- ordered W₀.₅Mo₀.₅ (space group Cmme, no. 67), biaxial ε_∥ = +1%, (100) plane: DFT (PBEsol) D(E) averaged from about 0.2 eV below to about 0.2 eV above E_F 0.545 states/eV per atom, average Fermi velocity 7.313 10⁵ m/s, average in-plane normal stress (+ tensile, − compressive) 5.184 GPa
- ZnB₄Sn (space group Pmmm, no. 47), at 4 gigapascals: DFT (PBEsol) mean atomic volume 10.1 Å³/atom
- ordered In₀.₂₅Ga₀.₂₅Al₀.₅As₀.₅Sb₀.₅ (space group C2, no. 5): SevenNet-l3i5 (machine-learned potential) mean atomic volume 28.2 Å³/atom
- Lu (space group P6₃/mmc, no. 194), at 6 gigapascals: DFT (PBE) D(E) averaged from about 0.2 eV below to about 0.2 eV above E_F 1.544 states/eV per atom